First-principles data

Formula  Case  Theory  Remark  Result
Mo(110) slab with a single W-for-Mo substitution at 4.4 Å depth  -  BEEF-vdW on rescaled rev-vdW-DF2 geometries  the same calculation in rev-vdW-DF2 missed its lab check on pure metals  E_sub (W replacing Mo, solid W and Mo as references) 0.00 eV
substitutional Sc at a top-layer Si site of the Si-terminated C54-TiSi2(111) surface  axes a < b < c  rev-vdW-DF2  this method missed its lab check on pure metals; the clean surface is partly reconstructed  E_sub (Sc replacing Si, solid Sc and Si as references) 0.07 eV; E_seg (vs. equivalent site 4.4 Å deep, negative when this site is preferred) -0.85 eV
Ti replacing one Si atom at a depth of 0.6 Å in Ni-terminated δ-Ni2Si(100)  axes b < a < c  BEEF-vdW on rescaled rev-vdW-DF2 geometries  the same calculation in rev-vdW-DF2 missed its lab check on pure metals; the clean slab may be magnetic  E_sub (Ti replacing Si, solid Ti and Si as references) 0.87 eV
Ni/Si-terminated NiSi(111) with one Ni atom 0.3 Å below the surface replaced by B  axes b < a < c  rev-vdW-DF2  this method missed its lab check on pure metals  B-for-Ni substitutional energy with μ(B) = E(BH3, gas) − (3/2)E(H2, gas) and μ(Ni) = E(FM bulk Ni) per atom 0.96 eV; E_seg (vs. equivalent site 4.0 Å deep, negative when this site is preferred) -0.49 eV
substitutional In at the Si site 2.1 Å below the Ru/Si-terminated CsCl-type RuSi(110) surface  -  rev-vdW-DF2  this method missed its lab check on pure metals  ΔE for host + InH3(g) → host with In in place of one Si + 3/2 H2(g) + Si(s) 0.22 eV; E_seg (vs. equivalent site 4.2 Å deep, negative when this site is preferred) 0.14 eV
single I_Al defect 4.0 Å beneath the Al-terminated Al3Ti(110) surface  -  RPBE on rescaled rev-vdW-DF2 geometries  the same calculation in rev-vdW-DF2 missed its lab check on pure metals  reaction energy for substituting I for Al, consuming HI(g) and yielding ½ H2(g) and Al(s) 2.84 eV
Rh(110) slab with a single P-for-Rh substitution at 5.2 Å depth  -  rev-vdW-DF2  this method missed its lab check on pure metals  ΔE for host + PH3(g) → host with P in place of one Rh + 3/2 H2(g) + Rh(s) -0.58 eV
Ga in place of one Ir atom 0.6 Å below the Si-terminated IrSi(011) surface  axes b < a < c, Ga relaxes off the site  BEEF-vdW on rescaled rev-vdW-DF2 geometries  the same calculation in rev-vdW-DF2 missed its lab check on pure metals  ΔE for host + GaH3(g) → host with Ga in place of one Ir + 3/2 H2(g) + Ir(s) -0.79 eV
single Ni_Si defect 4.4 Å beneath the Si-terminated t-MoSi2(112) surface  -  rev-vdW-DF2  this method missed its lab check on pure metals  energy of substituting an atom from ferromagnetic solid nickel for silicon, with the removed atom going to solid silicon 1.71 eV
single Ni_Si defect 1.9 Å beneath the Si-terminated NbSi2(10-12) surface  -  rev-vdW-DF2  this method missed its lab check on pure metals  energy of substituting an atom from ferromagnetic solid nickel for silicon, with the removed atom going to solid silicon 1.02 eV; E_seg (vs. equivalent site 4.1 Å deep, negative when this site is preferred) -0.26 eV
ferromagnetic Ni(111) with one Ni atom at a depth of 2.0 Å replaced by Cu  -  BEEF-vdW on rescaled rev-vdW-DF2 geometries  the same calculation in rev-vdW-DF2 missed its lab check on pure metals  E_f(Cu_Ni) vs. solid Cu and FM bulk Ni 0.15 eV; E_seg (vs. equivalent site 4.0 Å deep, negative when this site is preferred) -0.04 eV
Hf-doped stepped Ir(211) (one dopant atom on the Ir site 2.2 Å below the surface)  -  r2SCAN+rVV10 on rescaled rev-vdW-DF2 geometries  the same calculation in rev-vdW-DF2 missed its lab check on pure metals  E_sub (Hf replacing Ir, solid Hf and Ir as references) -3.08 eV; E_seg (vs. equivalent site 4.6 Å deep, negative when this site is preferred) -0.63 eV
Rh on Nb's site in amorphous NbN  mean over sites  r²SCAN  not checked against measurements; a learned potential made the glass  substitutional defect formation energy (bulk Rh and bulk Nb reservoirs) 2.01 eV
Mg_Al in γ-TiAl(110) (Al termination, depth 2.7 Å)  indices of the four-atom cell  rev-vdW-DF2  this method missed its lab check on pure metals  E_sub (Mg replacing Al, solid Mg and Al as references) 1.29 eV; E_seg (vs. equivalent site 5.5 Å deep, negative when this site is preferred) -0.06 eV
Cu(110) slab with a single Ti-for-Cu substitution at 3.7 Å depth  -  rev-vdW-DF2  this method missed its lab check on pure metals  E_sub (Ti replacing Cu, solid Ti and Cu as references) 0.21 eV
Ru in place of one Al atom 2.5 Å below the Al/Sc-terminated Al3Sc(111) surface  -  RPBE on rescaled rev-vdW-DF2 geometries  the same calculation in rev-vdW-DF2 missed its lab check on pure metals  E_sub (Ru replacing Al, solid Ru and Al as references) -0.11 eV; E_seg (vs. equivalent site 4.9 Å deep, negative when this site is preferred) 0.06 eV
Si/Ti-terminated TiSi(210) with one Si atom 5.0 Å below the surface replaced by F  axes b < c < a, F relaxes off the site  BEEF-vdW on rescaled rev-vdW-DF2 geometries  the same calculation in rev-vdW-DF2 missed its lab check on pure metals  reaction energy for substituting F for Si, consuming HF(g) and yielding ½ H2(g) and Si(s) 1.56 eV
Pt in place of one W atom 2.2 Å below the W(110) surface  -  r2SCAN+rVV10 on rescaled rev-vdW-DF2 geometries  the same calculation in rev-vdW-DF2 missed its lab check on pure metals  E_sub (Pt replacing W, solid Pt and W as references) 0.95 eV; E_seg (vs. equivalent site 4.4 Å deep, negative when this site is preferred) -0.02 eV
Ga in place of one Pd atom 3.9 Å below the Pd(100) surface  -  rev-vdW-DF2  this method missed its lab check on pure metals  ΔE for host + GaH3(g) → host with Ga in place of one Pd + 3/2 H2(g) + Pd(s) -3.59 eV
one W atom filling a single Ni vacancy 0.7 Å beneath the Si-terminated (111) facet of NiSi2  -  RPBE on rescaled rev-vdW-DF2 geometries  the same calculation in rev-vdW-DF2 missed its lab check on pure metals  E_f(W_Ni) vs. solid W and FM bulk Ni 2.00 eV; E_seg (vs. equivalent site 3.8 Å deep, negative when this site is preferred) -0.25 eV
CoSi2(110) slab with one I atom substituted at the Si site 1.9 Å below its Co/Si-terminated surface  -  RPBE on rescaled rev-vdW-DF2 geometries  the same calculation in rev-vdW-DF2 missed its lab check on pure metals  reaction energy for substituting I for Si, consuming HI(g) and yielding ½ H2(g) and Si(s) 3.81 eV; E_seg (vs. equivalent site 3.8 Å deep, negative when this site is preferred) -0.21 eV
La at an Ta site in a-Ru50Ta50  mean over sites  RPBE on r2SCAN geometries  not checked against measurements; a learned potential made the glass; only 2 sites gave a value  substitutional defect formation energy (bulk La and bulk Ta reservoirs) 1.89 eV
substitutional I at the Si site 2.6 Å below the Si-terminated (011) surface of MnP-type RhSi  axes b < a < c  BEEF-vdW on rescaled rev-vdW-DF2 geometries  the same calculation in rev-vdW-DF2 missed its lab check on pure metals  reaction energy for substituting I for Si, consuming HI(g) and yielding ½ H2(g) and Si(s) 3.57 eV
Zn-doped stepped Ru(10-15) (one dopant atom on the Ru site 2.3 Å below the surface)  -  BEEF-vdW on rescaled rev-vdW-DF2 geometries  the same calculation in rev-vdW-DF2 missed its lab check on pure metals  E_sub (Zn replacing Ru, solid Zn and Ru as references) 0.21 eV; E_seg (vs. equivalent site 3.9 Å deep, negative when this site is preferred) -0.16 eV